[r²SCAN-L] rhombohedral PbMg(CO3)2 [R-3]: average ¹³C shielding constant σ = 11.8 ppm, spread of ¹³C NMR shieldings across sites = 0 ppm